First-principles data

With HSE06 on r2SCAN geometries, we obtain for an In atom (bonded to 5 O at 2.04 to 2.64 Å) in amorphous InGaZnO4 of low density (5.24 g/cm³) (defect-free, quenched sample 4) (remark: such values missed their lab check, which had only other elements; a learned potential made the glass) a QCC C_Q for In-115 of -285 MHz.